Compound & System & Functional & Remark & Height above the sheet's mid-plane [Å] \\
\hline
single Re atom on freestanding 1T-HfSe2 monolayer with one Se vacancy in the top Se layer & at its adsorption site for approach from above & r2SCAN+rVV10 & this method missed its lab check & 1.65 \\